Calculated properties

B₄C in Cm, P_{C} defect, at the 2a Wyckoff position with 6 B nearest neighbours, average distance 1.74 Å
functional: DD-RSH-CAM
d_min(P–B), q = +1: 1.82 Å
P displacement from the ideal lattice site, charge state +1: 0.12 Å
d_min(P–B), q = -1: 1.80 Å
P displacement from the ideal lattice site, charge state -1: 0.52 Å
d_min(P–B), q = -3: 1.86 Å
P displacement from the ideal lattice site, charge state -3: 0.68 Å